Calculations on Ta<sub>2</sub>WC<sub>3</sub> in P6<sub>3</sub>mc, #186 with DFT-r2SCAN yield a K<sub>0</sub> of 354 GPa.
Calculations on NiGa<sub>2</sub> in Fm-3m, #225 with DFT-r2SCAN yield a K<sub>0</sub> of 123 GPa.
With DFT-PBEsol, we obtain for Sr<sub>2</sub>Mo<sub>6</sub>O(OH)<sub>2</sub>S<sub>5</sub> in P2<sub>1</sub>/m, #11 a K<sub>0</sub> of 28 GPa.
With r2SCAN+U+rVV10, we obtain for CuSiO3 in P63/m a K<sub>0</sub> of 46 GPa.
With DFT-r2SCAN, we obtain for KBa<sub>7</sub>Ni<sub>9</sub>Ru<sub>3</sub>Zn<sub>4</sub>GeAs<sub>15</sub> in Pmm2, #25 a K<sub>0</sub> of 60 GPa.
With DFT-r2SCAN, we obtain for triclinic Mg<sub>2</sub>V<sub>2</sub>O<sub>7</sub> a K<sub>0</sub> of 88 GPa.
Calculations on Li<sub>3</sub>Ga<sub>7</sub>Ge<sub>6</sub>N<sub>16</sub> in P6<sub>3</sub>, #173 with DFT-r2SCAN yield a K<sub>0</sub> of 163 GPa.
With DFT-r2SCAN, we obtain for CaRhPd6 in P63/mmc a K<sub>0</sub> of 152 GPa.
With DFT-r2SCAN, we obtain for Y<sub>4</sub>ThN<sub>5</sub> in I4/m, #87 a K<sub>0</sub> of 172 GPa.
Calculations on rhombohedral RbK3AcBi3S8 in R32 with r2SCAN+rVV10 yield a K<sub>0</sub> of 34 GPa.
With r2SCAN+rVV10, we obtain for PbHfS<sub>3</sub> in Pnma, #62 a K<sub>0</sub> of 86 GPa.
With DFT-r2SCAN, we obtain for Mg<sub>15</sub>NiSi<sub>16</sub>As<sub>32</sub> in P2, #3 a K<sub>0</sub> of 66 GPa.